First-principles data

[N12] Al2 In5 N2 P5 [Imm2, orthorhombic]: calculated electronic gap between occupied and empty levels = 0.029 eV
[MACE-MPA-0 (machine-learned potential)] Cd3Zn3SSe5 [P3m1], neutral Cd vacancy (site 3 of 3), 36-atom cell, from the pure elements: formation energy = 2.46 eV
[SCAN] Ga1 I4 K2 Na1 [P2/m, monoclinic], neutral Ga-on-I antisite (next to 2 Ga, 3 K and 1 Na), 32-site supercell, all Δμ = 0 relative to the elemental phases (remark: doubtful: it includes the strain energy of another functional's geometry): formation energy = 4.48 eV
[HISS+SOC] NiAs-type MgSe [P63/mmc], (10-10) surface, 10.0 Å film: calculated min. direct gap = 3.393 eV [measured: bulk MgSe (zinc blende, F-43m): band gap = 4.05 eV (300 K)]
[DFT-HSE06] B2 Bi1 F1 O4 [P3₂, trigonal], substitutional In impurity at the B site (next to 1 F and 3 O), 1 in every 6 substituted: mean dopant-site bond length (CN = 4) = 2.058 Å, volume change per atom = 12.20 %
[DFT (LDA)] Al1 Rh9 V2 [P4/mmm, tetragonal], neutral vacancy on the vanadium sublattice, 48-site supercell, all Δμ = 0 relative to the elemental phases (remark: doubtful: it includes the strain energy of another functional's geometry): formation energy = 4.29 eV
[DFT-PBEsol] A15 Nb₃Si, substitutional Sn impurity at the Nb site, 1 in every 24 substituted: substitution energy = 0.46 eV
[DFT (LDA)] Cs2SnCl6 [P-3m1], (10-10) surface, 18.7 Å film: VBM depth below vacuum = 6.48 eV